First-principles data

Task: estimate the HSE06 on r²SCAN geometries result for an O atom (bonded to 1 In, 1 Ga and 1 Zn; 3.04 Å from the defect) at an O vacancy (charge 0; the missing O was bonded to 2 Ga and 2 Zn; nearest metals Ga at 1.5 Å, Ga at 1.6 Å, Zn at 2.5 Å, Zn at 3.3 Å and Zn at 3.6 Å) in amorphous InGaZnO4 of low density (5.24 g/cm³) (remark: such values missed their lab check; a learned potential made the glass).
Answer: ¹⁷O quadrupole coupling constant (C_Q) -4.62 MHz